Computed values

germanium, interstitial cobalt (Co<sub>i</sub>), at the measured lattice, charge +1, spin 1, about Td symmetry, nucleus: Ge with 4 Ge at 2.45 Å, 4.69 Å from the atom with the most spin, mean of 12 alike by PBEsol on HSE06 geometries (remark: the isotropic part lacks core polarization) => isotropic ⁷³Ge hyperfine constant -1.89 MHz, ⁷³Ge anisotropic hf coupling A<sub>aniso</sub> (A∥ = A<sub>iso</sub> + 2A_aniso) -0.33 MHz
rutile GeO2 (P42/mnm), Tc on Ge's site, charge -1, spin 1, about D2h symmetry, nucleus: Ge with 6 O at 1.84 to 1.92 Å, 3.46 Å from the atom with the most spin, mean of 4 alike by DD-PBE0 on HSE06 geometries (remark: the isotropic part lacks core polarization) => isotropic ⁷³Ge hyperfine constant -5.05 MHz, ⁷³Ge anisotropic hf coupling A<sub>aniso</sub> (A∥ = A<sub>iso</sub> + 2A_aniso) -0.19 MHz
zincblende SiGe (F-43m, cubic), iridium-for-silicon substitution (Ir<sub>Si</sub>), an ordered alloy, charge 0, spin 1/2, about C3v symmetry, nucleus: Ge with 4 Si at 2.40 Å, 5.99 Å from the atom with the most spin, mean of 3 alike by hybrid DFT (HSE06) (remark: the isotropic part lacks core polarization) => isotropic ⁷³Ge hyperfine constant -8.87 MHz, ⁷³Ge anisotropic hf coupling A<sub>aniso</sub> (A∥ = A<sub>iso</sub> + 2A_aniso) -1.32 MHz